DFT results

Calculations on Sn₇Ru₂La₃ (Cmmm) with r2SCAN yield an electrons per atom (filled shells, La 5d) of 2.2, a band centre from the Fermi level (filled shells, La 5d) of -2.27 eV, an electrons per atom (filled shells, La 4f) of 0.2, a band centre from the Fermi level (filled shells, La 4f) of -1.35 eV, an electrons per atom (filled shells, Ru 4d) of 7.6 and a band centre from the Fermi level (filled shells, Ru 4d) of -2.13 eV. With r2SCAN, we obtain for Hf₄CN (Imma) a states at Fermi level with spin-orbit coupling of 0.63 per eV per atom and a cohesive energy with spin-orbit coupling of 7.11 eV/atom. Calculations on AuCoV₆ (Pm3̄) with r2SCAN yield a mean Bader basin volume (V) of 11.4 Å³, a mean Bader basin volume (Co) of 16.6 Å³ and a mean Bader basin volume (Au) of 21.7 Å³. With r2SCAN, we obtain for Hf4SiC2S (P-6m2) a mean Bader charge (Hf) of 1.79 e, a mean Bader charge (Si) of -1.23 e, a mean Bader charge (C) of -2.24 e and a mean Bader charge (S) of -1.42 e. With r2SCAN, we obtain for Cm2S3 (Pnma) a volume of 23.0 Å³/atom. With r2SCAN, we obtain for Pt₄Sc₅Ge₆ (Immm) a unscreened plasma energy of free electrons of 2.23 eV, a least unscreened plasma energy over polarisations of 1.59 eV, a lowest plasmon of 17.17 eV, a sunlight absorbed by an opaque piece of 51 %, a daylight through a 10 nm film of 22 % and a width of hyperbolic range of 0.00 eV. With r2SCAN, we obtain for La5CoAl2 (Pbam) a resistivity times mean free path along worst axis of 36.1 ×10⁻¹⁶ Ω m². With r2SCAN, we obtain for HfMg₄Sc (P4/mmm) an energy of formation of 0.03 eV/atom. Calculations on Sn₂CuCoHf₂ (P3m1) with r2SCAN yield a permittivity at 633 nm (ε1) of 12 and a permittivity at 633 nm (ε2) of 19. Calculations on NpBeBaS₄ (P2₁/m) with r²SCAN shifted to the HSE06 gap yield a calculated onset above band gap of 0.02 eV, an onset of direct absorption at 10 per μm of 1.65 eV, a direct absorption at 589 nm of 9.7 per μm and an efficiency of an ideal solar cell 0.5 μm thick by direct absorption of 32.8 %. With r²SCAN+U shifted to the HSE06 gap, we obtain for UCoSr₂O₆ (P2₁/c) an onset of direct absorption at 1 per μm of 3.86 eV, a calculated onset above band gap of 0.87 eV, an onset of direct absorption at 10 per μm of 3.97 eV, a direct absorption at 589 nm of 0.00 per μm and an efficiency of an ideal solar cell 0.5 μm thick by direct absorption of 0.7 %. With r2SCAN, we obtain for AuPdTi₄ (P4/mmm) an electrons per atom (filled shells, Ti 3d) of 2.9, a band centre from the Fermi level (filled shells, Ti 3d) of -1.50 eV, an electrons per atom (filled shells, Pd 4d) of 9.2, a band centre from the Fermi level (filled shells, Pd 4d) of -4.11 eV, an electrons per atom (filled shells, Au 5d) of 9.6 and a band centre from the Fermi level (filled shells, Au 5d) of -5.37 eV. Calculations on ReCs₂O₃Cl₃ (Pnma) with r²SCAN+rVV10 yield a bulk modulus of 19 GPa. With r2SCAN, we obtain for ZrAsO₄ (Cm) a calculated least direct gap slope with log volume of -1.61 eV and a hydrostatic bulk modulus of 63.7 GPa. With r²SCAN+rVV10, we obtain for SnMg₃Te₄ (P2/c) a nearest neighbours (Mg–Te) of 2.92 Å and a nearest neighbours (Sn–Te) of 3.10 Å. With r2SCAN, we obtain for Al₆Ga₂Co (Immm) a unscreened plasma energy of free electrons of 4.73 eV, a least unscreened plasma energy over polarisations of 4.57 eV, a lowest plasmon of 15.44 eV, a sunlight absorbed by an opaque piece of 44 %, a daylight through a 10 nm film of 12 % and a width of hyperbolic range of 0.00 eV.